Computed values

Task: estimate the r2SCAN+rVV10 result for wurtzite AlN with Zn on 25% of the cation sites and Hf on 25% of the cation sites (stress-free, one quasi-random Al24Zn12Hf12N48 cell).
Answer: mean Born effective charge of N, ⊥ c -2.73 e and average Born effective charge of N, ∥ c -2.96 e

Task: estimate the r2SCAN+rVV10 result for wurtzite Al₀.₆₇Sc₀.₃₃N with Zn on 12.5% of the cation sites and compensating vacancies on 4.17% of the N sites (zero pressure, one Al₂₆Sc₁₆Zn₆N₄₆ SQS).
Answer: mean Born effective charge of N, ⊥ c -2.75 e and average Born effective charge of N, ∥ c -2.92 e

Task: estimate the r2SCAN+rVV10 result for wurtzite GaN with Mg on 16.7% of the cation sites and Si on 16.7% of the cation sites ((0001) film at 0% biaxial strain, one quasi-random Ga32Mg8Si8N48 cell).
Answer: mean Born effective charge of N, ⊥ c -2.59 e and average Born effective charge of N, ∥ c -2.71 e

Task: estimate the r2SCAN+rVV10 result for zinc- and zirconium-codoped wurtzite AlN, with 16.7% and 16.7% of cation sites occupied, respectively ((0001) growth plane, +2% biaxial strain, disorder represented by a single quasi-random Al₃₂Zn₈Zr₈N₄₈ supercell).
Answer: mean Born effective charge of N, ⊥ c -2.73 e and average Born effective charge of N, ∥ c -2.94 e

Task: estimate the r2SCAN+rVV10 result for wurtzite GaN with Ca on 16.7% of the cation sites and Nb on 8.33% of the cation sites (stress-free, one quasi-random Ga36Ca8Nb4N48 cell).
Answer: mean Born effective charge of N, ⊥ c -2.74 e and average Born effective charge of N, ∥ c -2.85 e

Task: estimate the r2SCAN+rVV10 result for wurtzite Al0.75Sc0.25N with La on 16.7% of the cation sites ((0001) film at -1% biaxial strain, one quasi-random Al28Sc12La8N48 cell).
Answer: mean Born effective charge of N, ⊥ c -2.98 e and average Born effective charge of N, ∥ c -3.08 e

Task: estimate the r2SCAN+rVV10 result for beryllium- and germanium-codoped wurtzite AlN, with 4.17% and 4.17% of cation sites occupied, respectively (zero pressure, one Al₄₄Be₂Ge₂N₄₈ SQS).
Answer: mean Born effective charge of N, ⊥ c -2.52 e and average Born effective charge of N, ∥ c -2.68 e

Task: estimate the r2SCAN+rVV10 result for zinc- and silicon-codoped wurtzite GaN, with 8.33% and 8.33% of cation sites occupied, respectively ((0001) growth plane, 0% biaxial strain, disorder represented by a single quasi-random Ga₄₀Zn₄Si₄N₄₈ supercell).
Answer: mean Born effective charge of N, ⊥ c -2.63 e and average Born effective charge of N, ∥ c -2.76 e

Task: estimate the r2SCAN+rVV10 result for Zr-substituted wurtzite Al₀.₇₅Sc₀.₂₅N (cation-site fraction 6.25%) with compensating cation vacancies (cation-site fraction 2.08%) (zero pressure, one Al₃₂Sc₁₂Zr₃N₄₈ SQS).
Answer: mean Born effective charge of N, ⊥ c -2.76 e and average Born effective charge of N, ∥ c -2.97 e

Task: estimate the r2SCAN+rVV10 result for gallium- and lutetium-codoped wurtzite AlN, with 8.33% and 8.33% of cation sites occupied, respectively (zero pressure, one Al₄₀Ga₄Lu₄N₄₈ SQS).
Answer: mean Born effective charge of N, ⊥ c -2.59 e and average Born effective charge of N, ∥ c -2.73 e

Task: estimate the r2SCAN+rVV10 result for wurtzite GaN with Be on 8.33% of the cation sites and Ti on 8.33% of the cation sites (stress-free, one quasi-random Ga40Be4Ti4N48 cell).
Answer: mean Born effective charge of N, ⊥ c -2.67 e and average Born effective charge of N, ∥ c -2.84 e

Q: What does r2SCAN+rVV10 give for wurtzite Al₀.₆₇Sc₀.₃₃N with 8.33% B on the cation sublattice ((0001) growth plane, -3% biaxial strain, disorder represented by a single quasi-random Al₂₈Sc₁₆B₄N₄₈ supercell)?
A: The mean Born effective charge of N, ⊥ c is -2.79 e and the average Born effective charge of N, ∥ c is -2.88 e.

Q: What does r2SCAN+rVV10 give for zinc- and tin-codoped wurtzite AlN, with 4.17% and 4.17% of cation sites occupied, respectively (zero pressure, one Al₄₄Zn₂Sn₂N₄₈ SQS)?
A: The mean Born effective charge of N, ⊥ c is -2.54 e and the average Born effective charge of N, ∥ c is -2.69 e.

Task: estimate the r2SCAN+rVV10 result for magnesium- and silicon-codoped wurtzite AlN, with 16.7% and 16.7% of cation sites occupied, respectively ((0001) growth plane, +1% biaxial strain, disorder represented by a single quasi-random Al₃₂Mg₈Si₈N₄₈ supercell).
Answer: mean Born effective charge of N, ⊥ c -2.52 e and average Born effective charge of N, ∥ c -2.67 e

Q: What does r2SCAN+rVV10 give for wurtzite Al₀.₆₇Sc₀.₃₃N with 16.7% Gd on the cation sublattice (zero pressure, one Al₂₄Sc₁₆Gd₈N₄₈ SQS)?
A: The mean Born effective charge of N, ⊥ c is -2.90 e and the average Born effective charge of N, ∥ c is -3.04 e.

Q: What does r2SCAN+rVV10 give for zinc- and silicon-codoped wurtzite AlN, with 16.7% and 16.7% of cation sites occupied, respectively ((0001) growth plane, +3% biaxial strain, disorder represented by a single quasi-random Al₃₂Zn₈Si₈N₄₈ supercell)?
A: The mean Born effective charge of N, ⊥ c is -2.57 e and the average Born effective charge of N, ∥ c is -2.71 e.

Q: What does r2SCAN+rVV10 give for wurtzite Al0.67Sc0.33N with Lu on 12.5% of the cation sites (stress-free, one quasi-random Al26Sc16Lu6N48 cell)?
A: The mean Born effective charge of N, ⊥ c is -2.82 e and the average Born effective charge of N, ∥ c is -3.01 e.

Task: estimate the r2SCAN+rVV10 result for magnesium- and molybdenum-codoped wurtzite AlN, with 12.5% and 4.17% of cation sites occupied, respectively (zero pressure, one Al₄₀Mg₆Mo₂N₄₈ SQS).
Answer: mean Born effective charge of N, ⊥ c -2.52 e and average Born effective charge of N, ∥ c -2.73 e

Task: estimate the r2SCAN+rVV10 result for Si-substituted wurtzite Al₀.₇₅Sc₀.₂₅N (cation-site fraction 12.5%) with compensating cation vacancies (cation-site fraction 4.17%) (zero pressure, one Al₂₈Sc₁₂Si₆N₄₈ SQS).
Answer: mean Born effective charge of N, ⊥ c -2.70 e and average Born effective charge of N, ∥ c -2.84 e

Q: What does r2SCAN+rVV10 give for calcium- and silicon-codoped wurtzite GaN, with 8.33% and 8.33% of cation sites occupied, respectively ((0001) growth plane, +2% biaxial strain, disorder represented by a single quasi-random Ga₄₀Ca₄Si₄N₄₈ supercell)?
A: The mean Born effective charge of N, ⊥ c is -2.68 e and the average Born effective charge of N, ∥ c is -2.78 e.

Task: estimate the r2SCAN+rVV10 result for calcium- and zirconium-codoped wurtzite AlN, with 25% and 25% of cation sites occupied, respectively (zero pressure, one Al₂₄Ca₁₂Zr₁₂N₄₈ SQS).
Answer: mean Born effective charge of N, ⊥ c -2.84 e and average Born effective charge of N, ∥ c -2.97 e

Task: estimate the r2SCAN+rVV10 result for wurtzite AlN with Zn on 25% of the cation sites and Ge on 25% of the cation sites (stress-free, one quasi-random Al24Zn12Ge12N48 cell).
Answer: mean Born effective charge of N, ⊥ c -2.55 e and average Born effective charge of N, ∥ c -2.67 e

Task: estimate the r2SCAN+rVV10 result for Hf-substituted wurtzite Al₀.₇₅Sc₀.₂₅N (cation-site fraction 6.25%) with compensating cation vacancies (cation-site fraction 2.08%) ((0001) growth plane, +1% biaxial strain, disorder represented by a single quasi-random Al₃₂Sc₁₂Hf₃N₄₈ supercell).
Answer: mean Born effective charge of N, ⊥ c -2.74 e and average Born effective charge of N, ∥ c -3.00 e

Task: estimate the r2SCAN+rVV10 result for magnesium- and silicon-codoped wurtzite AlN, with 16.7% and 16.7% of cation sites occupied, respectively (zero pressure, one Al₃₂Mg₈Si₈N₄₈ SQS).
Answer: mean Born effective charge of N, ⊥ c -2.52 e and average Born effective charge of N, ∥ c -2.66 e